| Compound | Symmetry | System | Functional | Result |
|---|---|---|---|---|
| HgSnZn2Te4 | C2/m, No. 12 | - | HSE06 | D(E) averaged from about 0.2 eV below to about 0.2 eV above EF 0.168 states/eV per atom; VRH shear modulus G 23.18 GPa; Young's modulus (Voigt–Reuss–Hill average) 60.64 GPa; Poisson's ratio (Hill) 0.308; speed of sound (longitudinal, polycrystalline) 3.333 km s⁻¹; transverse sound velocity vt of the polycrystalline aggregate 1.756 km s⁻¹ |
| MgAg2Cu | I4/mmm, No. 139 | (110) biaxial strain, ε = -1.2% | r2SCAN+SOC | D(E) averaged from about 0.2 eV below to about 0.2 eV above EF 0.281 states/eV per atom; average Fermi velocity 12.60 10⁵ m/s; E_strained − E_unstrained 1.980 meV atom⁻¹; mean in-plane stress (negative in compression) -1.718 GPa |
| WPt | Pmma | on the lattice of TaPt | optB88-vdW | D(E) averaged from about 0.2 eV below to about 0.2 eV above EF 0.745 states/eV per atom; average Fermi velocity 3.679 10⁵ m/s |
| ZrRu3C | Pm-3m, No. 221 | - | r2SCAN | D(E) averaged from about 0.2 eV below to about 0.2 eV above EF 0.282 states/eV per atom; unscreened plasma energy averaged over polarisation directions 4.176 eV; (ρλ)_avg over directions 16.50 10⁻¹⁶ Ω m² |
| WTiRh6 | P-6m2, No. 187 | - | vdW-DF2 | D(E) averaged from about 0.2 eV below to about 0.2 eV above EF 0.721 states/eV per atom |
| zirconium disulfide (ZrS2) | P63mc, No. 186 | using the VS2 cell parameters | LDA | D(E) averaged from about 0.2 eV below to about 0.2 eV above EF 0.308 states/eV per atom |
| Ta2Pt2In | I4/mmm | - | r2SCAN+SOC | D(E) averaged from about 0.2 eV below to about 0.2 eV above EF 0.358 states/eV per atom |
| zirconium trialuminide (Al3Zr) | P4/mmm, No. 123 | using the Mg3Zr cell parameters | PBEsol | D(E) averaged from about 0.2 eV below to about 0.2 eV above EF 0.806 states/eV per atom; average Fermi velocity 4.078 10⁵ m/s; unscreened plasma energy averaged over polarisation directions 5.046 eV; intraband plasma frequency ωp (E ∥ ab) 4.968 eV; ħω_p,c 5.197 eV; (ρλ)_avg over directions 11.32 10⁻¹⁶ Ω m² |